Within HSE06-D3(BJ)//r²SCAN+rVV10, the etch step (*Si)2SiBr2 + Br(g) → (*Si)SiBr3 + *Si• (Br• breaking the Si-Si back bond; once the site has reacted with 1 Br2) on Si(100)-(2×1):Br with one Br on each dimer atom (1.18 nm² cell) (remark: this method missed its lab check on barriers; a barrierless path may exist; a lower path may exist; includes the strain of a crowded layer; its electronic state is in doubt; one ligand starts as a bridge to another atom; other bonds change too; semilocal DFT tends to lower or remove radicals' barriers; the saddle covers only part of the step) is found to have an activation barrier (from the adsorbed state) of 0.68 eV.